First-principles data

crystal  space group  system  theory  remark  e²qQ/h (⁹¹Zr) [MHz]
monoclinic ZrO2  P21/c  Ir on Zr's site, charge -2, spin 1/2, about C1 symmetry, nucleus: Zr with 7 O at 2.05 to 2.34 Å, 3.63 Å from the atom with the most spin  r²SCAN on HSE06 geometries  not checked against measurements; this charge is never the stable one; the sign means little, as η is near 1  27.8
ordered Hf₀.₅Zr₀.₅O₂  Pc  (Al_Hf–F_O) defect complex, polar orthorhombic phase, Hf and Zr in alternate (001) planes, charge -1, spin 1/2, on the O site with 2 Hf and 1 Zr at a mean 2.11 Å, about C1 symmetry, nucleus: Zr with 6 O at 2.05 to 2.25 Å and 1 F at 2.56 Å, with the most spin  DD-PBE0 on HSE06 geometries  not checked against measurements  -55.8